Calculated properties

compound  case  functional  remark  mean ICOHP per F–Si bond, added F with 1 Si neighbours [eV]  mean ICOBI per F–Si bond, added F with 1 Si neighbours
initially adsorbate-free β-Si3N4(0001) surface in a rearranged configuration, at an adsorbed HF loading of 6.0/nm²  cell area 1.50 nm²  r2SCAN+rVV10  a rebuilt layer, which a real surface needn't reach; from a provisional projection  -8.79  0.65
initially bare 4H-SiC(11-20), after adsorbing 29.8 F per nm²  1.07 nm² cell  r2SCAN+rVV10  a rebuilt layer, which a real surface needn't reach; from a provisional projection  -9.09  0.67